DFT results

Crystal; Symmetry; Method; Bulk modulus K [GPa]
monoclinic thallium magnesium cadmium telluride (Tl₂Mg₁₁Cd₄Te₁₆); Cm; r²SCAN; 35
rhombohedral calcium hafnium arsenide (CaHfAs₂); R3̄m; r²SCAN; 78
heterogenite-2H (cobalt(III) oxyhydroxide); -; r2SCAN+rVV10; 241
MgNi8Zn10Ga2Ge3; Cm; r2SCAN+rVV10; 139
eta-carbide-type Ti₃Cu₃O; -; r²SCAN; 168
Hf26Nb2Mo4C19N13; Pmmm; r²SCAN; 264
orthorhombic manganese aluminum boride (MnAlB₄); Pbam; r²SCAN; 190
monoclinic SrBiTaO₄F₂; Pc; r2SCAN+rVV10; 77